{"formula": "Nb2O5", "sg": "P-1", "case": "Al substituting for Nb, 1 in 8", "xc": "DFT (r2SCAN)", "total spin magnetic moment of the cell [μB]": 2, "maximum site-projected spin moment [μB]": 1.105}
{"formula": "Co8PtRh2", "sg": "C2/m", "xc": "DFT (r2SCAN)", "length of lattice vector a [Å]": 13.07, "lattice constant b [Å]": 3.636, "c-axis length [Å]": 5.792, "crystal density [g cm⁻³]": 10.95, "mean nearest-neighbour (NN) spacing [Å]": 2.513, "∠(a, c) of the conventional cell [degrees]": 106.0}
{"formula": "Nb2S8TaW", "sg": "P-6m2", "xc": "GFN1-xTB (tight binding)", "DOS within ~0.4 eV of E_F [states/eV per atom]": 0.679}
{"formula": "AlAu2CuTe4", "sg": "I-42m", "case": "zinc on the copper site (ZnCu), 1 in 4", "xc": "DFT (r2SCAN)", "DOS within ~0.4 eV of E_F [states/eV per atom]": 0.474}